Task: estimate the r2SCAN+U shifted to the HSE06 gap result for Ba2Mn2PO3F7 [P21/c].
Answer: photon energy at which the direct absorption coefficient reaches 1 μm⁻¹ 6.30 eV, calculated offset of the absorption onset above the band gap 0.96 eV, photon energy at which the direct absorption coefficient reaches 10 μm⁻¹ 8.62 eV, α_dir(589 nm) 0.00 per μm and ideal solar cell efficiency for a 0.5 μm thick absorber with direct absorption only 0.0 %

Task: estimate the r2SCAN shifted to the HSE06 gap result for Rb3HoEr2O6 [C2/m] (remark: 4f levels left out).
Answer: photon energy at which the direct absorption coefficient reaches 1 μm⁻¹ 5.32 eV, calculated offset of the absorption onset above the band gap 0.20 eV, photon energy at which the direct absorption coefficient reaches 10 μm⁻¹ 5.61 eV, α_dir(589 nm) 0.00 per μm and ideal solar cell efficiency for a 0.5 μm thick absorber with direct absorption only 0.0 %

Q: What does r2SCAN shifted to the HSE06 gap give for WZnMg2N4 [I-42m, #121]?
A: The photon energy at which the direct absorption coefficient reaches 1 μm⁻¹ is 4.05 eV, the calculated offset of the absorption onset above the band gap is 0.84 eV, the photon energy at which the direct absorption coefficient reaches 10 μm⁻¹ is 4.44 eV, the α_dir(589 nm) is 0.00 per μm and the ideal solar cell efficiency for a 0.5 μm thick absorber with direct absorption only is 0.1 %.

Q: What does r2SCAN shifted to the HSE06 gap give for MnZn3S4 [P3m1, #156]?
A: The photon energy at which the direct absorption coefficient reaches 1 μm⁻¹ is 3.42 eV, the calculated offset of the absorption onset above the band gap is 0.02 eV, the photon energy at which the direct absorption coefficient reaches 10 μm⁻¹ is 3.82 eV, the α_dir(589 nm) is 0.00 per μm and the ideal solar cell efficiency for a 0.5 μm thick absorber with direct absorption only is 1.6 %.

Q: What does r2SCAN shifted to the HSE06 gap give for Mg3Nb2O8 [Cmce]?
A: The photon energy at which the direct absorption coefficient reaches 1 μm⁻¹ is 6.30 eV, the calculated offset of the absorption onset above the band gap is 0.19 eV, the photon energy at which the direct absorption coefficient reaches 10 μm⁻¹ is 6.43 eV, the α_dir(589 nm) is 0.00 per μm and the ideal solar cell efficiency for a 0.5 μm thick absorber with direct absorption only is 0.0 %.

Task: estimate the r2SCAN shifted to the HSE06 gap result for TmLiSiO4 [Pnma, #62] (remark: 4f levels left out).
Answer: photon energy at which the direct absorption coefficient reaches 1 μm⁻¹ 7.24 eV, calculated offset of the absorption onset above the band gap 0.56 eV, photon energy at which the direct absorption coefficient reaches 10 μm⁻¹ 8.04 eV, α_dir(589 nm) 0.00 per μm and ideal solar cell efficiency for a 0.5 μm thick absorber with direct absorption only 0.0 %

Q: What does r2SCAN+U shifted to the HSE06 gap give for TaPtCoO6 [P42nm, #102]?
A: The photon energy at which the direct absorption coefficient reaches 1 μm⁻¹ is 3.08 eV, the calculated offset of the absorption onset above the band gap is 0.42 eV, the photon energy at which the direct absorption coefficient reaches 10 μm⁻¹ is 3.74 eV, the α_dir(589 nm) is 0.00 per μm and the ideal solar cell efficiency for a 0.5 μm thick absorber with direct absorption only is 3.5 %.

Q: What does r2SCAN shifted to the HSE06 gap give for HoMoO4Cl [C2/m] (remark: 4f levels left out)?
A: The photon energy at which the direct absorption coefficient reaches 1 μm⁻¹ is 4.41 eV, the calculated offset of the absorption onset above the band gap is 0.63 eV, the photon energy at which the direct absorption coefficient reaches 10 μm⁻¹ is 5.04 eV, the α_dir(589 nm) is 0.00 per μm and the ideal solar cell efficiency for a 0.5 μm thick absorber with direct absorption only is 0.0 %.

Task: estimate the r2SCAN shifted to the HSE06 gap result for K2WO4 [C2/m].
Answer: photon energy at which the direct absorption coefficient reaches 1 μm⁻¹ 6.68 eV, calculated offset of the absorption onset above the band gap 0.48 eV, photon energy at which the direct absorption coefficient reaches 10 μm⁻¹ 6.81 eV, α_dir(589 nm) 0.00 per μm and ideal solar cell efficiency for a 0.5 μm thick absorber with direct absorption only 0.0 %

Q: What does r2SCAN shifted to the HSE06 gap give for CaCdP2O7 [P-1]?
A: The photon energy at which the direct absorption coefficient reaches 1 μm⁻¹ is 6.64 eV, the calculated offset of the absorption onset above the band gap is 0.90 eV, the photon energy at which the direct absorption coefficient reaches 10 μm⁻¹ is 7.53 eV, the α_dir(589 nm) is 0.00 per μm and the ideal solar cell efficiency for a 0.5 μm thick absorber with direct absorption only is 0.0 %.

Task: estimate the r2SCAN+U shifted to the HSE06 gap result for U2CaCs2O7 [I4/mmm, #139].
Answer: photon energy at which the direct absorption coefficient reaches 1 μm⁻¹ 4.43 eV, calculated offset of the absorption onset above the band gap 0.68 eV, photon energy at which the direct absorption coefficient reaches 10 μm⁻¹ 5.46 eV, α_dir(589 nm) 0.00 per μm and ideal solar cell efficiency for a 0.5 μm thick absorber with direct absorption only 0.1 %

Q: What does r2SCAN+rVV10 shifted to the HSE06 gap give for Cs4IBr3 [Cmmm, #65]?
A: The photon energy at which the direct absorption coefficient reaches 1 μm⁻¹ is 5.23 eV, the calculated offset of the absorption onset above the band gap is 0.12 eV, the photon energy at which the direct absorption coefficient reaches 10 μm⁻¹ is 5.78 eV, the α_dir(589 nm) is 0.00 per μm and the ideal solar cell efficiency for a 0.5 μm thick absorber with direct absorption only is 0.0 %.

Q: What does r2SCAN shifted to the HSE06 gap give for CdLi2O2 [P-3m1, #164]?
A: The photon energy at which the direct absorption coefficient reaches 1 μm⁻¹ is 4.04 eV, the calculated offset of the absorption onset above the band gap is 0.43 eV, the photon energy at which the direct absorption coefficient reaches 10 μm⁻¹ is 4.53 eV, the α_dir(589 nm) is 0.00 per μm and the ideal solar cell efficiency for a 0.5 μm thick absorber with direct absorption only is 0.0 %.

Task: estimate the r2SCAN+U shifted to the HSE06 gap result for LaCrO3 [Pnma].
Answer: photon energy at which the direct absorption coefficient reaches 1 μm⁻¹ 4.62 eV, calculated offset of the absorption onset above the band gap 0.22 eV, photon energy at which the direct absorption coefficient reaches 10 μm⁻¹ 5.22 eV, α_dir(589 nm) 0.00 per μm and ideal solar cell efficiency for a 0.5 μm thick absorber with direct absorption only 0.0 %

Task: estimate the r2SCAN+U shifted to the HSE06 gap result for Mo3Co2Cs2O12 [P212121, #19].
Answer: photon energy at which the direct absorption coefficient reaches 1 μm⁻¹ 4.01 eV, calculated offset of the absorption onset above the band gap 0.03 eV, photon energy at which the direct absorption coefficient reaches 10 μm⁻¹ 4.50 eV, α_dir(589 nm) 0.00 per μm and ideal solar cell efficiency for a 0.5 μm thick absorber with direct absorption only 0.0 %

Task: estimate the r2SCAN+rVV10 shifted to the HSE06 gap result for C12H16N2O4S [C2, #5].
Answer: photon energy at which the direct absorption coefficient reaches 1 μm⁻¹ 5.22 eV, calculated offset of the absorption onset above the band gap 0.18 eV, photon energy at which the direct absorption coefficient reaches 10 μm⁻¹ 5.48 eV, α_dir(589 nm) 0.00 per μm and ideal solar cell efficiency for a 0.5 μm thick absorber with direct absorption only 0.0 %

Q: What does r2SCAN shifted to the HSE06 gap give for MoNb2O8 [P1, #1]?
A: The photon energy at which the direct absorption coefficient reaches 1 μm⁻¹ is 4.14 eV, the calculated offset of the absorption onset above the band gap is 0.85 eV, the photon energy at which the direct absorption coefficient reaches 10 μm⁻¹ is 4.57 eV, the α_dir(589 nm) is 0.00 per μm and the ideal solar cell efficiency for a 0.5 μm thick absorber with direct absorption only is 0.0 %.

Task: estimate the r2SCAN shifted to the HSE06 gap result for wadeite (ZrK2Si3O9).
Answer: photon energy at which the direct absorption coefficient reaches 1 μm⁻¹ 6.95 eV, calculated offset of the absorption onset above the band gap 0.27 eV, photon energy at which the direct absorption coefficient reaches 10 μm⁻¹ 7.10 eV, α_dir(589 nm) 0.00 per μm and ideal solar cell efficiency for a 0.5 μm thick absorber with direct absorption only 0.0 %

Task: estimate the r2SCAN shifted to the HSE06 gap result for MgAcLaO4 [Cmcm, #63].
Answer: photon energy at which the direct absorption coefficient reaches 1 μm⁻¹ 5.46 eV, calculated offset of the absorption onset above the band gap 1.68 eV, photon energy at which the direct absorption coefficient reaches 10 μm⁻¹ 5.91 eV, α_dir(589 nm) 0.00 per μm and ideal solar cell efficiency for a 0.5 μm thick absorber with direct absorption only 0.0 %

Q: What does r2SCAN shifted to the HSE06 gap give for YBa2F7 [P21/c, #14]?
A: The photon energy at which the direct absorption coefficient reaches 1 μm⁻¹ is 9.30 eV, the calculated offset of the absorption onset above the band gap is 0.09 eV, the photon energy at which the direct absorption coefficient reaches 10 μm⁻¹ is 10.12 eV, the α_dir(589 nm) is 0.00 per μm and the ideal solar cell efficiency for a 0.5 μm thick absorber with direct absorption only is 0.0 %.

Task: estimate the r2SCAN shifted to the HSE06 gap result for SnGa5Y3O14 [P321, #150].
Answer: photon energy at which the direct absorption coefficient reaches 1 μm⁻¹ 5.11 eV, calculated offset of the absorption onset above the band gap 0.03 eV, photon energy at which the direct absorption coefficient reaches 10 μm⁻¹ 5.94 eV, α_dir(589 nm) 0.00 per μm and ideal solar cell efficiency for a 0.5 μm thick absorber with direct absorption only 0.0 %

Q: What does r2SCAN+rVV10 shifted to the HSE06 gap give for C15H17ClN2 [P-1]?
A: The photon energy at which the direct absorption coefficient reaches 1 μm⁻¹ is 4.53 eV, the calculated offset of the absorption onset above the band gap is 0.11 eV, the photon energy at which the direct absorption coefficient reaches 10 μm⁻¹ is 4.64 eV, the α_dir(589 nm) is 0.00 per μm and the ideal solar cell efficiency for a 0.5 μm thick absorber with direct absorption only is 0.0 %.

Q: What does r2SCAN+rVV10 shifted to the HSE06 gap give for Rb2AsCl5 [I4mm, #107]?
A: The photon energy at which the direct absorption coefficient reaches 1 μm⁻¹ is 4.35 eV, the calculated offset of the absorption onset above the band gap is 0.25 eV, the photon energy at which the direct absorption coefficient reaches 10 μm⁻¹ is 4.39 eV, the α_dir(589 nm) is 0.00 per μm and the ideal solar cell efficiency for a 0.5 μm thick absorber with direct absorption only is 0.0 %.

Q: What does r2SCAN+rVV10 shifted to the HSE06 gap give for EuCs2Br2Cl2 [I4/mmm, #139]?
A: The photon energy at which the direct absorption coefficient reaches 1 μm⁻¹ is 3.04 eV, the calculated offset of the absorption onset above the band gap is 0.03 eV, the photon energy at which the direct absorption coefficient reaches 10 μm⁻¹ is 3.79 eV, the α_dir(589 nm) is 0.00 per μm and the ideal solar cell efficiency for a 0.5 μm thick absorber with direct absorption only is 3.8 %.